According to the RPA on the bulk modulus (on r2SCAN's orbitals), HfNiSi in No. 62 has a bulk modulus in the random-phase approximation of 182 GPa. At the HSEsol level, Cu₂HgSnTe₃Se in No. 8 shows a net spin moment of 0.00 μ_B/atom. At the r2SCAN+DMFT at 600 K with a fixed double counting level, FeNbTe₂ in No. 14 shows a percentage of magnetic-ion-derived states at the poorer edge of the DMFT gap E_g, reported as 0 if E_g is zero or set by a wide band of 0.00 %. At the r²SCAN level, AgScSe₂ in No. 19 shows a volume per atom of 22.3 A^3/atom. According to r2SCAN+rVV10, gray As in No. 166 has a net spin moment of 0.00 μ_B/atom. According to r²SCAN, the (1 0 3) surface of Y₂Se₃ in No. 70 has a surface energy of 0.50 J/m². At the r²SCAN level, SrBiMnFeO₆ in No. 146 shows a B_0 of 158 GPa. According to r²SCAN, BeGeAs2 in I-42d has a ΔE (α-NaFeO₂ type − this phase) of 476 meV/atom.